Formula	Symmetry	Case	Theory	Remark	Result
gallium aluminum arsenide (GaAl₄As₅)	Imm2, no. 44	(010) surface plane, 10.1 Å thick film	rSCAN	doubtful: it includes the strain energy of another functional's geometry	surface energy 0.85 J/m²
CdHgGa₂Al₂Te₈	C2, no. 5	-	PBEsol	-	calculated band gap 1.21 eV
barium cobalt nickel arsenide (BaCoNiAs₂)	I-4m2, no. 119	(100) surface plane, 4.0 Å thick film	PBEsol	-	mean distance to the nearest neighbour 2.420 Å; distance between the film's outermost nuclei 2.985 Å; shortest distance between two atoms 2.225 Å
MoTaS₃Se	P3m1, no. 156	Se-site I, site fraction 1/4	LDA	doubtful: it includes the strain energy of another functional's geometry	substitution energy 0.55 eV
Al₆Ga₂Te₂Se₃S₃	P3m1, no. 156	-	PBE+D3(BJ)	-	formation energy -0.59 eV per atom
SnSiO₄	P-42₁m, no. 113	(100) surface plane, 9.1 Å thick film	MACE-MPA-0 (machine-learned potential)	-	surface energy 0.84 J/m²
indium gallium antimonide (In₃GaSb₄)	P-43m, no. 215	-	PET-MAD-S 1.6+D3(BJ) (machine-learned potential)	-	bulk modulus 45 GPa
calcium gold nitride (Ca₂AuN)	Cmcm, no. 63	-	PET-OMAD-S (machine-learned potential)	-	bulk modulus 62 GPa